When LiNi3Ga2O8 [R-3m] is calculated with r2SCAN meta-GGA, the calculated minimum vertical gap between the valence and conduction bands is 0.55 eV.